Simulation summary

## HfMnAu4 in P4/mmm, (110) surface, 9.8 Å film
HSE06 results
calculated band-gap energy: 0.0 eV

## Ti<sub>5</sub>Pd intermetallic in P4/mmm
HSE06 results
calculated band-gap energy: 0.0 eV

## ordered Mg<sub>0.4</sub>Cd<sub>0.2</sub>Zn<sub>0.4</sub>Se in R3m, (11-20)-oriented surface, thickness t = 8.2 Å
r2SCAN results
calculated band-gap energy: 2.5 eV

## Ta<sub>6</sub>W<sub>5</sub>Mo intermetallic in Immm, (010)-oriented surface, thickness t = 20.4 Å
HISS results
calculated band-gap energy: 0.0 eV

## BaCu<sub>4</sub>P<sub>2</sub> (barium copper phosphide) in C2/m
r2SCAN results
calculated band-gap energy: 0.0 eV

## CaMgYZn intermetallic in F-43m, (110)-oriented surface, thickness t = 5.2 Å
HSE06 results
calculated band-gap energy: 0.0 eV

## HfPdIn intermetallic in P-62m, (10-10)-oriented surface, thickness t = 13.1 Å
HSE06 results
calculated band-gap energy: 0.0 eV

## CaNi4Sn2 in I4/mcm, (101) surface, 10.9 Å film
HSE06 results
calculated band-gap energy: 0.0 eV

## Sr<sub>2</sub>Au<sub>2</sub>Bi intermetallic, thin film exposing the (110) face, thickness t ≈ 14 Å (ordered-cell indices)
HISS results
calculated band-gap energy: 0.0 eV

## TaMnPt<sub>2</sub> intermetallic in I4/mmm, (100)-oriented surface, thickness t = 5.8 Å
HSE06 results
calculated band-gap energy: 0.0 eV

## SrAuP in P213, (001) surface, 6.5 Å film
HISS results
calculated band-gap energy: 0.5 eV

## PdAu<sub>3</sub> intermetallic in P6<sub>3</sub>/mmc
r2SCAN results
calculated band-gap energy: 0.0 eV